Calculated properties

| formula | symmetry | system | functional | remark | result |
|---|---|---|---|---|---|
| VTa3O10 | Pm, No. 6 | -3% uniaxial strain parallel to [010] | DFT-PBE | - | elastic strain energy 8.945 meV per atom; uniaxial stress σ (positive in tension) -6.705 GPa |
| Mo3NbN4 | P-6m2, No. 187 | (0001) plane strained biaxially by +0.5% | DFT-PBE | - | cell length a 2.894 Å; unit-cell parameter c 22.84 Å; theoretical density 8.758 g/cm³; mean distance to the closest neighbouring atom 2.193 Å; shortest Mo nearest-neighbour distance 2.187 Å; longest Mo bond length in the first coordination shell 2.192 Å |
| CoMnY2O6 | P-6m2, No. 187 | (11-20) plane strained biaxially by +1% | DFT-r2SCAN | not the ground state | net magnetic moment μ 0.77 Bohr magnetons per atom |
| Ti3PbBa2O9 | P-3m1, No. 164 | - | DFT-r2SCAN | - | theoretical density 6.783 g/cm³; mean distance to the closest neighbouring atom 2.149 Å; cell length a 5.621 Å; unit-cell parameter c 6.883 Å; average nearest-neighbor distance at the 12-coordinate Pb site 2.805 Å |